{"formula": "product-complex minimum on the gas-phase potential energy surface for the protolysis TaH2(CH3O)3 + H2 → TaH3(CH3O)2 + CH3OH", "case": "singlet", "xc": "r²SCAN-D4//ωB97X-D3(BJ)", "remark": "not checked against measurements", "enthalpy at 298 K relative to the separated reactants [kJ/mol]": 92.9}
{"formula": "product complex of the gas-phase reaction CoCp(CO)2 + SiF(OSiH3)3 → CoF(CO)2 + Si(OSiH3)3(cyclo[CHCHCHCHCH])", "case": "singlet; second reactant: a molecular model of a fluoride; surface modeled: silica", "xc": "PBE0-D3(BJ)//ωB97X-D3(BJ)", "remark": "not checked against measurements", "enthalpy at 298 K relative to the separated reactants [kJ/mol]": 175.7}